## ordered AuBr₀.₅Cl₀.₅ (I4₁md, No. 109), temperature: 300, doping: 19
a constant relaxation time in r²SCAN results
Seebeck coefficient at room temperature and an electron concentration of 10¹⁹ cm⁻³ in the constant relaxation time approximation: -115 uV/K
CRTA Seebeck coefficient α at n_h = 10¹⁹ cm⁻³ and T = 300 K: 293 uV/K

## SrSiH₆ (R-3m, No. 166), temperature: 300, doping: 19
a constant relaxation time in r²SCAN with spin-orbit coupling results
Seebeck coefficient at room temperature and an electron concentration of 10¹⁹ cm⁻³ in the constant relaxation time approximation: -178 uV/K
CRTA Seebeck coefficient α at n_h = 10¹⁹ cm⁻³ and T = 300 K: 539 uV/K